At the a mean-field microkinetic model on r²SCAN+rVV10//rev-vdW-DF2 (worse than guessing on published processes) level, thermal ALD of Mo on Mo(110) from Mo(acac)3, then NH3, then H2 (doses: 10 Pa for 2 s then 100 Pa for 10 s then 100 Pa for 10 s, with 5 s purges, acac: acetylacetonate) (remark: this model missed its lab check; the precursor already loosens a ligand as it lands; the model has no sink for the precursor's carbon, so any that stays limits growth; no growth of Mo, with solid MoC favoured; that may be false, as this functional puts deposition too far uphill) shows a net areal density of Mo atoms added per cycle at 100 °C of 0.00 atoms/nm², a net areal density of Mo atoms added per cycle at 200 °C of 0.00 atoms/nm² and a net areal density of Mo atoms added per cycle at 300 °C of 0.00 atoms/nm².